Computed values

Formula	Case	Method	Remark	Result
amorphous InGaZnO4 of low density (5.24 g/cm³)	O atom (bonded to 3 In and 1 Zn; 3.28 Å from the defect) at an O vacancy (charge +2; the missing O was bonded to 2 In and 1 Ga; nearest metals In at 2.4 Å, Ga at 2.5 Å, In at 2.6 Å, Ga at 3.2 Å and In at 3.4 Å)	r2SCAN	such values missed their lab check; a learned potential made the glass	¹⁷O quadrupole coupling constant (C_Q) 2.96 MHz; EFG asymmetry parameter η 0.80
In-Ga-Zn oxide (amorphous, 4:2:3 metal atomic ratio)	O atom (neighbours Zn at 1.93 Å (which has 4 O), Zn at 1.99 Å (4 O), Zn at 2.00 Å (4 O), In at 2.14 Å (5 O); 2.71 Å from the defect) at interstitial H (charge -1; as H on metal; nearest metals Zn at 1.8 Å, In at 1.9 Å, Zn at 3.0 Å, Zn at 3.1 Å and In at 3.2 Å)	HSE06 on r2SCAN geometries	such values missed their lab check; a learned potential made the glass; usually not the lowest form at this charge	¹⁷O quadrupole coupling constant (C_Q) 1.64 MHz; EFG asymmetry parameter η 0.78
amorphous indium-gallium oxide (3:1 In:Ga)	O atom (bonded to 1 In and 2 Ga; 3.98 Å from the defect) at an O vacancy (charge +2; the missing O was bonded to 4 In and 1 Ga; nearest metals Ga at 2.2 Å, In at 2.2 Å, In at 2.4 Å, In at 2.5 Å and In at 2.6 Å)	r2SCAN	such values missed their lab check; a learned potential made the glass; includes a lasting rearrangement of the glass	¹⁷O quadrupole coupling constant (C_Q) 6.15 MHz; EFG asymmetry parameter η 0.24
amorphous gallium-zinc oxide (1:5 Ga:Zn)	O atom (neighbours Zn at 1.97 Å (which has 4 O), Ga at 1.97 Å (5 O), Zn at 2.03 Å (5 O); 3.22 Å from the defect) at an O vacancy holding two H (charge 0; as two H on metals; the missing O was bonded to 2 Ga and 1 Zn; nearest metals Ga at 1.7 Å, Zn at 1.9 Å, Ga at 2.9 Å, Zn at 3.4 Å and Zn at 3.6 Å)	r2SCAN	such values missed their lab check; a learned potential made the glass; includes a lasting rearrangement of the glass	¹⁷O quadrupole coupling constant (C_Q) 5.45 MHz; EFG asymmetry parameter η 0.42
In-Ga-Zn oxide (amorphous, 2:1:1 metal atomic ratio)	O atom (bonded to 3 In; 3.31 Å from the defect) at an O vacancy holding two H (charge +2; as one H on metal and a hydroxyl; the missing O was bonded to 2 In and 2 Zn; nearest metals Zn at 1.9 Å, In at 2.2 Å, In at 2.2 Å, Zn at 2.6 Å and Zn at 3.5 Å)	r2SCAN	such values missed their lab check; a learned potential made the glass	¹⁷O quadrupole coupling constant (C_Q) 3.98 MHz; EFG asymmetry parameter η 0.51
In-Ga-Zn oxide (amorphous, 5:1:6 metal atomic ratio)	O atom (of a hydroxyl; neighbours In at 2.16 Å (which has 6 O), Zn at 2.16 Å (5 O), Zn at 2.18 Å (5 O); H at 0.966 Å; 0.97 Å from the defect) at interstitial H (charge +1; as a hydroxyl; nearest metals Zn at 2.6 Å, Zn at 2.6 Å, In at 2.6 Å, Zn at 2.8 Å and Zn at 2.8 Å)	HSE06 on r2SCAN geometries	such values missed their lab check; a learned potential made the glass; includes a lasting rearrangement of the glass	¹⁷O quadrupole coupling constant (C_Q) -7.05 MHz; EFG asymmetry parameter η 0.63
amorphous indium-gallium oxide (1:5 In:Ga)	O atom (bonded to 3 Ga; 3.00 Å from the defect) at interstitial H (charge +1; as a hydroxyl; nearest metals Ga at 2.4 Å, Ga at 2.5 Å, In at 2.7 Å, Ga at 2.8 Å and Ga at 3.0 Å)	HSE06 on r2SCAN geometries	such values missed their lab check; a learned potential made the glass	¹⁷O quadrupole coupling constant (C_Q) 5.52 MHz
non-crystalline In$_2$O$_3$	O atom (bonded to 4 In; 3.85 Å from the defect) at an O vacancy holding one H (charge +1; as H on metal; the missing O was bonded to 3 In; nearest metals In at 2.3 Å, In at 2.7 Å, In at 2.8 Å, In at 2.8 Å and In at 3.6 Å)	r2SCAN	such values missed their lab check; a learned potential made the glass	¹⁷O quadrupole coupling constant (C_Q) 1.64 MHz; EFG asymmetry parameter η 0.86
In-Ga-Zn oxide (amorphous, 2:2:1 metal atomic ratio)	O atom (bonded to 1 In, 1 Ga and 1 Zn; 2.01 Å from the defect) at interstitial H (charge -1; as a hydroxyl; nearest metals Ga at 2.3 Å, Ga at 2.8 Å, In at 2.9 Å, Zn at 2.9 Å and In at 3.3 Å)	HSE06 on r2SCAN geometries	such values missed their lab check; a learned potential made the glass; metals trap two of the electrons, and in HSE06 such forms are almost never as stable as charge +1; includes a lasting rearrangement of the glass; the sign means little, as η is near 1	¹⁷O quadrupole coupling constant (C_Q) 4.25 MHz
non-crystalline Ga$_2$O$_3$	O atom (bonded to 3 Ga; 3.09 Å from the defect) (the higher in coupling of 2 such) at an O vacancy (charge +2; the missing O was bonded to 3 Ga; nearest metals Ga at 2.6 Å, Ga at 2.8 Å, Ga at 2.8 Å, Ga at 3.0 Å and Ga at 3.2 Å)	LAK on r2SCAN geometries	such values missed their lab check; a learned potential made the glass	¹⁷O quadrupole coupling constant (C_Q) 6.79 MHz
amorphous In-Ga-Zn oxide (In:Ga:Zn = 1:3:2)	O atom (bonded to 1 In and 2 Ga; 3.30 Å from the defect) at an O vacancy holding one H (charge +1; as H on metal; the missing O was bonded to 2 Ga and 1 Zn; nearest metals Ga at 1.7 Å, Zn at 1.9 Å, Ga at 2.1 Å, Ga at 2.9 Å and In at 3.5 Å)	LAK on r2SCAN geometries	such values missed their lab check; a learned potential made the glass	¹⁷O quadrupole coupling constant (C_Q) 4.34 MHz
In-Ga-Zn oxide (amorphous, 1:2:1 metal atomic ratio)	O atom (bonded to 2 Ga and 1 Zn; 3.57 Å from the defect) at interstitial H (charge -1; as a hydroxyl; nearest metals Ga at 2.3 Å, In at 2.5 Å, Ga at 2.6 Å, In at 2.8 Å and Ga at 2.9 Å)	r2SCAN	such values missed their lab check; a learned potential made the glass; it may ionize in a larger cell; metals trap two of the electrons, and in HSE06 such forms are almost never as stable as charge +1; includes a lasting rearrangement of the glass	¹⁷O quadrupole coupling constant (C_Q) 5.31 MHz; EFG asymmetry parameter η 0.71
In-Ga-Zn oxide (amorphous, 3:1:1 metal atomic ratio)	O atom (bonded to 3 In; 2.62 Å from the defect) at interstitial H (charge -1; as H on metal; nearest metals In at 1.9 Å, In at 2.1 Å, In at 2.9 Å, In at 3.2 Å and In at 3.7 Å)	r2SCAN	such values missed their lab check; a learned potential made the glass; usually not the lowest form at this charge; includes a lasting rearrangement of the glass; the sign means little, as η is near 1	¹⁷O quadrupole coupling constant (C_Q) -4.22 MHz; EFG asymmetry parameter η 0.97
amorphous indium-zinc oxide (1:2 In:Zn)	O atom (bonded to 4 Zn; 3.38 Å from the defect) at an O vacancy (charge 0; the missing O was bonded to 1 In and 3 Zn; nearest metals In at 1.3 Å, Zn at 1.7 Å, Zn at 2.4 Å, Zn at 2.6 Å and Zn at 3.5 Å)	HSE06 on r2SCAN geometries	such values missed their lab check; a learned potential made the glass	¹⁷O quadrupole coupling constant (C_Q) 2.82 MHz
amorphous gallium-zinc oxide (1:2 Ga:Zn)	O atom (bonded to 1 Ga and 3 Zn; 3.41 Å from the defect) at an O vacancy (charge 0; the missing O was bonded to 1 Ga and 2 Zn; nearest metals Zn at 1.4 Å, Ga at 1.5 Å, Zn at 2.2 Å, Ga at 3.2 Å and Ga at 3.5 Å)	r2SCAN	such values missed their lab check; a learned potential made the glass	¹⁷O quadrupole coupling constant (C_Q) 2.61 MHz; EFG asymmetry parameter η 0.87
In-Ga-Zn oxide (amorphous, 4:1:1 metal atomic ratio)	O atom (bonded to 4 In; 2.45 Å from the defect) at an O vacancy (charge +2; the missing O was bonded to 3 In and 1 Ga; nearest metals In at 2.2 Å, In at 2.3 Å, In at 2.4 Å, Ga at 2.4 Å and In at 3.1 Å)	LAK on r2SCAN geometries	such values missed their lab check; a learned potential made the glass	¹⁷O quadrupole coupling constant (C_Q) 3.61 MHz